{"formula": "Co2PdGeSi2", "sg": "P4/mmm", "case": "at 6 GPa", "xc": "DFT (r2SCAN)", "reflectivity at 589 nm [%]": 52.77, "refractive index at a wavelength of 589 nm": 2.518, "extinction coefficient k at 589 nm": 2.991, "refractive index at a wavelength of 193 nm": 2.708, "extinction coefficient k at 193 nm": 2.629}
{"formula": "C₅H₅FIN", "sg": "P2₁/m", "xc": "mBJ", "remark": "doubtful", "hole effective mass (harmonic mean over directions) [m0]": 3.295}
{"formula": "ZnTe", "sg": "P6₃mc", "case": "under biaxial strain of +2% in the (0001) plane, other dimensions fixed", "xc": "AM05", "strain energy per atom [meV atom⁻¹]": 7.361, "mean in-plane stress (negative in compression) [GPa]": 2.131}
{"formula": "Zn₃Pt₂Nd", "sg": "P6/mmm", "xc": "PET-OMat-S (machine-learned potential)", "volume per atom [Å3/atom]": 18.2}
{"formula": "Mg8SeTe7", "sg": "Fmm2", "case": "-0.75% biaxial strain in the (100) plane", "xc": "hybrid DFT (HSE06)", "maximum first-shell Se–neighbour separation r_max [angstrom]": 2.609, "perpendicular strain ε_⊥ along the (100) normal [%]": 0.687}
{"formula": "InTeBr", "sg": "C2/m", "case": "lattice fixed to that of RhTeBr", "xc": "rMS-RPBEl", "D(E) averaged from about 0.2 eV below to about 0.2 eV above E_F [states/eV per atom]": 0.125}
{"formula": "Au₂AsSe", "sg": "R3̄m", "xc": "DFT (r2SCAN)", "D_calc [g/cm^3]": 11.47, "mean nearest-neighbor separation [angstrom]": 2.689, "cell parameter a [angstrom]": 3.809, "unit cell dimension c [angstrom]": 18.94, "average nearest-neighbor distance at the 6-coordinate As site [angstrom]": 2.671}
{"formula": "Cr₄NbTa₁₁", "sg": "Pm3̄m", "case": "-1% strain applied along the [111] axis", "xc": "DFT (PBEsol)", "volume per atom [Å3/atom]": 16.0}